fragmentation of an isolated Ti(OH)4 molecule into Ti(OH)3⁻ and OH upon electron attachment | CCSD(T)//ωB97X-D3(BJ) (remark: not checked against measurements) | thermodynamic threshold energy at 0 K: 4.27 eV
amorphous form of Ga2O3, O atom (bonded to 3 Ga; 3.96 Å from the defect) (the higher in coupling of 2 such) at an O vacancy (charge +2; the missing O was bonded to 3 Ga; nearest metals Ga at 1.7 Å, Ga at 2.0 Å, Ga at 2.0 Å, Ga at 3.0 Å and Ga at 3.5 Å) | HSE06 on r2SCAN geometries (remark: such values missed their lab check; a learned potential made the glass; includes a lasting rearrangement of the glass) | C_Q (e²qQ/h) of ¹⁷O: 7.52 MHz
reaction IrHF2(g) + e⁻ → IrF2⁺(g) + H(g) + 2e⁻ | B2GP-PLYP-D3(BJ)//ωB97X-D3(BJ) (remark: not checked against measurements) | thermodynamic threshold energy at 0 K: 13.28 eV
Si(100)-(2×1):F with one F on each dimer atom, etch step (*Si)SiF3 + *Ge-F → *Si + *Ge + SiF4(g) (SiF4 leaving, with a neighbour's F; once the site has reacted with 2 F2; Ge in place of one of the site's Si neighbours), cell area 1.18 nm² | transition-state theory on r2SCAN+rVV10 (remark: this method missed its lab check on barriers) | log10 of the barrier-crossing rate constant in s⁻¹ at 25 °C: 0.2 | log10 of the barrier-crossing rate constant in s⁻¹ at 250 °C: 5.8 | log10 of the barrier-crossing rate constant in s⁻¹ at 600 °C: 8.8
CH2NC(CH3)NC + O → CHNC(CH3)NC + OH reaction with all species adsorbed on Ru(10-15) | rev-vdW-DF2 (remark: not checked against measurements) | energy change of the surface reaction, each species adsorbed on its own: 0.19 eV
polar Pca2₁ Hf0.5Zr0.5O2 containing La on 6.25% of cation sites together with compensating O-site vacancies on 1.56% of O sites, ε = +1% (biaxial), (001) film, Hf15Zr15La2O63 SQS supercell, uniform P reversal, spacer and polar layers trading places | DFT-LDA (remark: the same calculation in r2SCAN+rVV10 missed its lab check; real films switch at far lower fields) | E_c,int from the path's maximum slope, forward direction: 13.1 MV/cm | E_c,int from the path's maximum slope, backward direction: 12.2 MV/cm
fcc Rh(100) with 7.8 N atoms per nm², deposited at random and annealed, mean of 2 samples, 116 Å² surface cell | r2SCAN + Boltzmann transport (remark: this method missed its lab check) | degree of diffuse electron scattering, 1 - p (0 when purely specular): 0.760 | (ρ_film − ρ_0)·t/2 for a thick film with two identical surfaces: 5.06 μΩ cm nm
a-SiO2 surface, OH coverage 4.1 nm⁻², reaction O-SiCl3* + H2O → O-SiCl2(OH)* + HCl (co-reactant's ligand exchange; following O-H* + SiCl4 → O-SiCl3* + HCl; the grafted Si is bonded to one O of the surface), surface supercell of 1.45 nm² | r2SCAN+rVV10 (remark: one patch of a glass that a learned potential made) | ZPE(TS) − ZPE(adsorbed state): -0.06 eV | ZPE correction to the apparent activation barrier, measured from the separated reactants: 0.02 eV | change in the pre-reaction adsorption energy on including ZPE: 0.09 eV | change in zero-point energy from the separated reactants to the separated products: -0.04 eV